{"compound": "CaPt3O4", "space_group": "Pm-3n", "system": "neutral O-site vacancy, 32-atom cell, from the pure elements", "method": "PBEsol", "remark": "doubtful: it includes the strain energy of another functional's geometry", "defect formation energy [eV]": 3.07}
{"compound": "alpha-Si3N4", "space_group": "P31c", "system": "neutral native Si interstitial, 28-atom cell, N-rich", "method": "PET-OMat-S (machine-learned potential)", "defect formation energy [eV]": 8.47}